Calculated properties

When Bi substituting for Sb in Ba2SrPt3Sb3 (R32) (1 in 12) is calculated with PBE, the N(E) within ~0.4 eV of E<sub>F</sub> is 0.546 states/eV per atom.
We ran HSE06@PBE on Li<sub>9</sub>Bi<sub>2</sub>Sb (Immm) and found that its computed band gap E<sub>g</sub> is 0.9 eV.